Calculated properties

crystal  space group  case  method  remark  result
MgSc<sub>2</sub>GeO<sub>6</sub>  P2<sub>1</sub>/c, monoclinic  at 15 GPa  r2SCAN  -  maximum first-shell bond length around oxygen 2.295 Å; volumetric strain -6.727 %
Ba<sub>2</sub>CdGeO<sub>5</sub>  Pmm2, orthorhombic  at 3 GPa  r2SCAN  -  maximum first-shell bond length around oxygen 2.171 Å; volumetric strain -3.430 %
Li2TiO3  Immm  -  PBEsol  -  maximum first-shell bond length around oxygen 2.164 Å
HfZrO<sub>4</sub>  Pc, monoclinic  -0.8% biaxial strain in the (001) plane  r2SCAN  -  maximum first-shell bond length around oxygen 2.247 Å; perpendicular strain ε<sub>⊥</sub> along the (001) normal 0.538 %
SnSiO<sub>4</sub>  Cmmm, orthorhombic  +2.4% biaxial strain in the (010) plane  PBEsol  -  maximum first-shell bond length around oxygen 2.269 Å; perpendicular strain ε<sub>⊥</sub> along the (010) normal -0.523 %
W<sub>3</sub>MoO<sub>12</sub>  Pmm2, orthorhombic  -  PBEsol  -  maximum first-shell bond length around oxygen 1.896 Å
NaLaZr2O6  Pmma  +2.4% biaxial strain in the (010) plane  r2SCAN  -  maximum first-shell bond length around oxygen 2.408 Å; perpendicular strain ε<sub>⊥</sub> along the (010) normal -1.446 %
Ba<sub>2</sub>SrTi<sub>3</sub>O<sub>9</sub>  Amm2, orthorhombic  -1% biaxial strain in the (001) plane  PBEsol  -  maximum first-shell bond length around oxygen 2.107 Å; perpendicular strain ε<sub>⊥</sub> along the (001) normal 0.619 %
CuGaO<sub>2</sub>  Cmc2<sub>1</sub>, orthorhombic  -  PBEsol  -  maximum first-shell bond length around oxygen 2.090 Å
MgCdZn<sub>2</sub>O<sub>4</sub>  Pmm2, orthorhombic  -3% biaxial strain in the (100) plane  LDA  -  maximum first-shell bond length around oxygen 2.145 Å; perpendicular strain ε<sub>⊥</sub> along the (100) normal 3.380 %
SnWO5  Pm  at 8 GPa  PBE  -  maximum first-shell bond length around oxygen 2.174 Å; volumetric strain -7.730 %
LaScAl<sub>2</sub>O<sub>6</sub>  Imm2, orthorhombic  at 4.5 GPa  PBEsol  -  maximum first-shell bond length around oxygen 2.128 Å; volumetric strain -2.134 %
TaNbO<sub>5</sub>  Pmn2<sub>1</sub>, orthorhombic  +3% biaxial strain in the (001) plane  PBEsol  -  maximum first-shell bond length around oxygen 2.193 Å; perpendicular strain ε<sub>⊥</sub> along the (001) normal -2.367 %
Mn2OS  P21/m  -0.8% biaxial strain in the (100) plane  PBEsol  -  maximum first-shell bond length around oxygen 2.176 Å; perpendicular strain ε<sub>⊥</sub> along the (100) normal 0.727 %
Li2BeSiO4  Pc  +2.25% uniaxial strain along [010]  PBEsol  -  maximum first-shell bond length around oxygen 1.675 Å; average lateral strain -0.558 %
Mg2ZnO3  C2/m  -0.75% biaxial strain in the (001) plane  PBE  -  maximum first-shell bond length around oxygen 2.169 Å; perpendicular strain ε<sub>⊥</sub> along the (001) normal 0.428 %
SrCaRu<sub>2</sub>O<sub>6</sub>  Imm2, orthorhombic  -  PBEsol  -  maximum first-shell bond length around oxygen 1.996 Å
Li<sub>2</sub>GeO<sub>3</sub>  Cmc2<sub>1</sub>, orthorhombic  +1% biaxial strain in the (010) plane  PBE  -  maximum first-shell bond length around oxygen 1.978 Å; perpendicular strain ε<sub>⊥</sub> along the (010) normal -0.683 %
M-YNbO<sub>4</sub>  -  -1.6% uniaxial strain along [100]  PBEsol  -  maximum first-shell bond length around oxygen 1.940 Å; average lateral strain 0.544 %
CuMnO2  P-1  at 4.5 GPa  r2SCAN  -  maximum first-shell bond length around oxygen 1.929 Å; volumetric strain -3.569 %
LaAgW2O8  C2/m  -3% biaxial strain in the (001) plane  PBEsol  -  maximum first-shell bond length around oxygen 2.117 Å; perpendicular strain ε<sub>⊥</sub> along the (001) normal 3.337 %
orthorhombic-I HfO<sub>2</sub>  Pbca, orthorhombic  +0.8% biaxial strain in the (001) plane  PBEsol  -  maximum first-shell bond length around oxygen 2.213 Å; perpendicular strain ε<sub>⊥</sub> along the (001) normal -0.585 %
WMoO<sub>6</sub>  P2<sub>1</sub>/m, monoclinic  +0.75% biaxial strain in the (001) plane  rev-vdW-DF2  -  maximum first-shell bond length around oxygen 2.065 Å; perpendicular strain ε<sub>⊥</sub> along the (001) normal -1.130 %
Al<sub>8</sub>O<sub>8</sub>TeSe<sub>3</sub>  C2/m, monoclinic  at 2.5 GPa  PBEsol  -  maximum first-shell bond length around oxygen 1.925 Å; volumetric strain -1.958 %
IrMoO5  Pmma  +3.6% shear strain between [001] and [010]  r2SCAN  -  maximum first-shell bond length around oxygen 2.338 Å
monoclinic WO<sub>3</sub>  P2<sub>1</sub>/c, monoclinic  -  PBEsol  doubtful: the result may have an error that comes from the set-up or the analysis  maximum first-shell bond length around oxygen 2.025 Å
SnSi2O6  C2  -0.75% biaxial strain in the (001) plane  PBEsol  -  maximum first-shell bond length around oxygen 1.648 Å; perpendicular strain ε<sub>⊥</sub> along the (001) normal 0.315 %
GeSi3O8  C2  -1.5% biaxial strain in the (001) plane  PBEsol  -  maximum first-shell bond length around oxygen 1.743 Å
Li<sub>4</sub>InVO<sub>6</sub>  Cm, monoclinic  +0.5% biaxial strain in the (001) plane  PBEsol  -  maximum first-shell bond length around oxygen 1.967 Å; perpendicular strain ε<sub>⊥</sub> along the (001) normal -0.608 %
NbVO<sub>5</sub>  Cm, monoclinic  at 16 GPa  PBEsol  -  maximum first-shell bond length around oxygen 2.142 Å; volumetric strain -8.683 %
Ag<sub>2</sub>PdP<sub>2</sub>O<sub>7</sub>  C2/c, monoclinic  +2% biaxial strain in the (010) plane  PBE  -  maximum first-shell bond length around oxygen 1.627 Å; perpendicular strain ε<sub>⊥</sub> along the (010) normal -3.057 %
KLaRu<sub>2</sub>O<sub>6</sub>  Amm2, orthorhombic  +3% biaxial strain in the (001) plane  PBEsol  -  maximum first-shell bond length around oxygen 2.080 Å; perpendicular strain ε<sub>⊥</sub> along the (001) normal -2.977 %